Calculated properties

At the DD-RSH-CAM level, Bi substituting for Ga (Bi_{Ga}) in Ga3AlP4 in P-43m, cubic (atomically ordered alloy) shows a distance from the Bi atom to its nearest neighbour, P (charge +2) of 2.55 Å, a displacement of the Bi atom from the lattice site (charge +2) of 0.00 Å, a distance from the Bi atom to its nearest neighbour, P (charge +1) of 2.62 Å, a displacement of the Bi atom from the lattice site (charge +1) of 0.01 Å, a distance from the Bi atom to its nearest neighbour, P (charge 0) of 2.69 Å and a displacement of the Bi atom from the lattice site (charge 0) of 0.01 Å.